Crystal & System & Theory & Magnitude of the imaginary frequency [cm-1] & Total Hirshfeld charge on the first reactant's atoms [e] \\
\hline
transition state of the gas-phase reaction Si(CH3)3(NHSi(CH3)3) + Si(OH)(NH2)3 → Si(CH3)3(OSi(NH2)3) + Si(CH3)3(NH2) & singlet path; second reactant: a molecular model of a silanol on nitride; surface modeled: silicon nitride & ωB97X-D3(BJ) & 253 & 0.26 \\